With r2SCAN+rVV10, we obtain for the reaction O-SiH2(NEt2)* + H2O2 → O-SiH2(OOH)* + HNEt2 (co-reactant's ligand exchange; following O-H* + SiH2(NEt2)2 → O-SiH2(NEt2)* + HNEt2; the grafted Si is bonded to one O of the surface) on α-cristobalite SiO2(101) with 4.9 single silanols per nm² (1.63 nm² cell) (remark: this method missed its lab check on barriers; other bonds change too) a transition-state energy above the adsorbed reactants of 0.31 eV, a TS energy relative to isolated reactants of -0.33 eV, a reverse barrier from the adsorbed products of 0.80 eV and an overall energy barrier including desorption (largest rise from any state to a subsequent one) of 0.82 eV.
Calculations on the etch step (*Ge)2GeF2 + H2O(g) → (*Ge)GeF2(OH) + *GeH (H2O breaking the Ge-Ge back bond; once the site has reacted with 1 F2) on F-terminated Ge(100)-(2×1) (one F per dimer atom) (A_cell = 1.28 nm²) with HSE06-D3(BJ)//r2SCAN+rVV10 with a ωB97M-V cluster correction (remark: r2SCAN+rVV10 missed its lab check on barriers) yield an intrinsic activation barrier (referenced to the adsorbed reactants) of 1.70 eV, a TS energy relative to isolated reactants of 0.96 eV and a ΔE‡_rev of 0.88 eV.
With RPBE//r2SCAN+rVV10, we obtain for the etch step H2O2(g) → H2O (near the surface, with no covalent bond to it) + O (on the site's own Si and its neighbour H), with the surface's Si-H parted (the first reaction of H2O2 near the Si-Si back bond of (*Si)(*SiH)2SiH) on Si(110), with one H on each top Si atom (1.25 nm² cell) (remark: r2SCAN+rVV10 missed its lab check on barriers; another bond may react more easily) an intrinsic activation barrier (referenced to the adsorbed reactants) of 0.84 eV, a TS energy relative to isolated reactants of 0.92 eV, a ΔE‡_rev of 4.74 eV and an Ea,overall (largest value of later-state energy minus earlier-state energy) of 0.92 eV.